[r²SCAN+rVV10] Ba3SnBr2 (Immm): product of resistivity and electron mean free path along the least favourable axis = 386 ×10⁻¹⁶ Ω m²